Computed values

Cs4CrSbO5 in Cm by r²SCAN -> largest spin moment on one atom 2.740 μB
KLi7Mn2O6 in C2/m by r²SCAN -> largest spin moment on one atom 4.300 μB
FeNbO4 in Cmmm, spins alternating (110) planes by LDA -> largest spin moment on one atom 3.819 μB, energy relative to the ferromagnetic start -68.71 meV per Fe atom
PbFeMoO5 in P-1 by PBE+U -> largest spin moment on one atom 3.710 μB
Sr2Ni3Al9 in Cmcm by PBE -> largest spin moment on one atom 0.000 μB
super-tetragonal BFO, +2% (001) biaxial strain by rev-vdW-DF2 -> largest spin moment on one atom 3.674 μB, energy relative to the unstrained cell 6.005 meV/atom, mean in-plane stress, positive in tension 3.651 GPa [measured: unstrained BiFeO3 (perovskite, R3c): ordered moment 3.7 μB (for Fe, neutron diffraction)]
Rb2VF5 in Cmcm by PBE+U -> largest spin moment on one atom 1.890 μB
SnGeRhVTe6, ultrathin sheet, +1.2% in-plane biaxial strain by HSE06 -> largest spin moment on one atom 2.007 μB